Calculated properties

NpK2Te3 in C2/m was studied in r²SCAN+rVV10, where its electron DOS effective mass equals 16 m0, its conduction-band effective DOS at room temperature equals 1.6e+21 per cm³, its separation between the lowest conduction band and the next one of the same spin equals 0.02 eV, its hole effective mass equals 5.4 m0, its hole DOS mass mdh equals 11 m0 and its 300 K effective density of valence-band states NV equals 8.6e+20 per cm³.